Computed values

4H-SiC (P63mc), Rh on Si's site, on the 2b site with 4 C neighbours at a mean 1.89 Å / DFT (r2SCAN) (remark: the spin is unsure) / local moment on the Rh atom (charge -2, in its PAW sphere) 1.31 μB
monoclinic hafnium dioxide, Rh$_\text{Hf}$ defect / DFT (r2SCAN) (remark: the spin is unsure) / local moment on the Rh atom (charge +1, in its PAW sphere) 1.12 μB / local moment on the Rh atom (charge 0, in its PAW sphere) 0.72 μB
α-germanium monotelluride (R3m), Rh$_\text{Ge}$ defect / r2SCAN+rVV10 (remark: the spin is unsure; a lower state may be missing; this charge state isn't settled) / local moment on the Rh atom (charge 0, in its PAW sphere) 0.51 μB